cubic CdS in F-43m, cubic by r2SCAN -> orientation-averaged phonon thermal conductivity at 300 K 15.84 W/m·K, κ_l,avg (300 K, no isotope scattering) 16.74 W/m·K; vs measured: CdS (phase not stated): thermal conductivity 0.16 W/(cm K) (300 K, lattice part)
Mg2Hf2AsP3 in Pm, at 1.5 GPa by MACE-MPA-0 (machine-learned potential) -> V/N 18.8 Å³ per atom
Bi1 F6 K1 Rb2 in R3, rhombohedral by PBEsol -> ε_s 6.3
Li2TiN2 in P-3m1, +1.2% uniaxial strain along [1-100] by PBEsol -> strain energy per atom 1.248 meV per atom, uniaxial normal stress (compression negative) 4.104 GPa
Ag1 Al1 Zr1 in P-6m2, hexagonal by MACE-MPA-0 (machine-learned potential) -> lowest zone-centre optic mode frequency (negative when imaginary) 93.11 cm⁻¹
AgCuAl2 in I-4m2 by r2SCAN -> bulk resistivity at room temperature 8.9 micro-ohm cm
Cu1 Ga1 Ti1 Zn1 in Pmmm, orthorhombic by r2SCAN -> mean density of states in a window of roughly ±0.2 eV centred on E_F 0.646 states/eV per atom, mean Fermi speed 3.926 10⁵ m/s, direction-averaged Drude plasma frequency 4.801 eV, (ρλ)_avg over directions 10.12 10⁻¹⁶ Ω m²
Mg5 S1 Te4 in R3m, rhombohedral by MACE-MPA-0 (machine-learned potential) -> c44 10.84 GPa, Poisson's ratio (Voigt–Reuss–Hill average) 0.352, polycrystalline longitudinal sound velocity 4.146 km/s, polycrystalline transverse sound velocity 1.983 km/s, θ_D from elastic constants 209.2 K
K3AlP2 in Ibam, +1.6% biaxial strain in the (001) plane by PBEsol (remark: doubtful) -> mean electronic dielectric constant ε_∞ 6.059, directionally averaged long-wavelength refractive index 2.462
orthorhombic CsPbBr3, +1.2% strain applied along the [100] axis by LDA -> calculated direct gap E_g,dir 2.781 eV
Be1 Se4 Zn3 in I-42m, tetragonal by PBEsol -> formation energy -0.69 eV per atom
Ba2CuO3 in Immm, +1.5% biaxial strain in the (001) plane, other dimensions held by PBEsol -> lowest zone-centre optic mode frequency (negative when imaginary) 85.09 cm⁻¹
MoRhCu in Imm2 by PET-OMat-S (machine-learned potential) -> polycrystalline shear modulus in the Voigt-Reuss-Hill approximation 92.80 GPa, polycrystalline Young's modulus (Hill) 243.8 GPa, Poisson's ratio (Voigt–Reuss–Hill average) 0.314, polycrystalline longitudinal sound velocity 5.704 km/s, polycrystalline transverse sound velocity 2.973 km/s, θ_D from elastic constants 412.6 K
Cd1 Hg1 Mg1 Te3 in Imm2, orthorhombic by r2SCAN -> formation energy -0.60 eV per atom
As1 N1 O1 in I212121, orthorhombic by PET-OMAD-S (machine-learned potential) -> V/N 15.2 Å³ per atom
hcp Ni in P63/mmc, +3% shear strain between [1-100] and [11-20] by LDA -> calculated bandgap 0.00 eV; vs measured: unstrained Ni (Fm-3m): band gap 0 eV (a metal, no gap)